[HSE06] ScInS2 (space group R3m), at 3 GPa: length of lattice vector a = 3.660 Å, unit-cell edge length c = 22.29 Å, volumetric mass density = 4.313 g/cm^3, average nearest-neighbor distance ⟨dNN⟩ = 2.690 Å, d_min(In–first shell) = 3.075 Å, longest In–X distance (X = first-shell neighbor) = 3.123 Å
[r2SCAN+D3(BJ)] orthorhombic N (space group Immm), 1.5 GPa: atomic volume = 16.3 Å3/atom
[MGGAC] hexagonal TaW4ZrN6 (space group P-6m2): computed band-gap energy = 0.00 eV
[r2SCAN] cubic BaPd5 (space group F-43m): ΔHf = -0.20 eV per atom
[PBEsol] tetragonal CoPt2Cu5 (space group I4/mmm) (remark: doubtful): spin polarisation near the Fermi level = -69.72 %
[HSE06] monoclinic La6Bi3PTe2 (space group C2/m), constrained to the La6Bi3PSe2 lattice: computed band-gap energy = 0.00 eV
[PBEsol] SrCuSeF (space group P4/nmm): electron effective mass m* = 0.24 m₀
[r2SCAN] W2B3 (space group Cmcm): atomic volume = 9.4 Å3/atom